rock salt lithium fluoride / SCAN / bulk modulus B0: 80 GPa [lab value: bulk modulus 67.1 GPa]
intermetallic Pd9Au2Zn (space group P4/mmm) / r²SCAN / EFG tensor eigenvalue Vzz for Au: 0.57 ×10²¹ V/m² / η of the EFG at Au: 0.00 / Au NQCC (absolute value): 7.49 MHz / highest pure quadrupole resonance frequency of gold: 3.74 MHz